Formula & Symmetry & Case & Theory & Remark & Result \\
\hline
Co$_{5}$Ni$_{3}$Ag$_{2}$ & P3m1 & - & WC & doubtful: it includes the strain energy of another functional's geometry & formation energy 0.23 eV/atom \\
Ti$_{4}$CuAl & P4/mmm & - & MS0 & - & density of states within about 0.4 eV of the Fermi level 0.827 states/eV per atom \\
MgCdTe$_{2}$ & C2/m & neutral Te vacancy (V$_{Te}$) (next to 4 Cd and 2 Mg), vs. pure elements, 48 atoms/cell & GAM & doubtful: it includes the strain energy of another functional's geometry & formation energy 0.19 eV \\
CuGePS & R3m & - & HISS & - & calculated smallest direct gap 1.101 eV \\